DFT results

At the r2SCAN+SOC level, a neutral In antisite on the Zn site (In_Zn) in rhombohedral SrRhZnIn (space group R3m, No. 160) (32 atoms per supercell) (remark: doubtful: the average over energy may be far from the value at the Fermi level itself, and can even change the other way) shows an electronic density of states near the Fermi level (within about 0.4 eV) of 0.524 states/eV per atom.

According to PBEsol+DMFT, orthorhombic Co7Pt (space group Immm, No. 71) has a largest local d moment surviving at long times in the paramagnet of 1.119 μB, a largest unscreened (instantaneous) d-shell local moment of 1.740 μB and a quasiparticle mass renormalization of 2.663.

According to r2SCAN, Cu-site Cd (Cd_Cu) in chalcopyrite copper gallium diselenide (space group I-42d, No. 122) (25% Cd doping) has a unit cell dimension a of 5.725 angstrom, a c of 11.38 angstrom, an average distance from the impurity site to the 4 nearest atoms of 2.640 angstrom and a volumetric strain based on volume per atom of 6.908 %.

At the HSE06 level, the (101) face of tetragonal NbNi (space group P4/mmm, No. 123) (13.2 Å thick film) shows an electronic density of states near the Fermi level (within about 0.2 eV) of 0.786 states/eV per atom.

At the r2SCAN level, a neutral Au antisite on the Ga site (Au_Ga) (site 1 of 2) in tetragonal Sc4AuGa3 (space group P4/mmm, No. 123) (pure-element reservoirs, 32-atom supercell) (remark: doubtful) shows a formation energy of -0.53 eV.

According to HSE06, a neutral Ga antisite on the Hf site (Ga_Hf) in hexagonal Hf3Zr7Ga3Sb3 (space group P-62m, No. 189) (32 atoms per supercell) has an electronic density of states near the Fermi level (within about 0.4 eV) of 0.477 states/eV per atom.

According to PBEsol, cubic Mn2AuS4 (space group Fd-3m, No. 227) has a unit cell dimension a of 9.793 angstrom.

According to r2SCAN+SOC, Ag-site Cd (Cd_Ag) in tetragonal Sc2AgAl2 (space group P4/mbm, No. 127) (substituted fraction x = 1/6) has an electronic density of states near the Fermi level (within about 0.4 eV) of 0.629 states/eV per atom.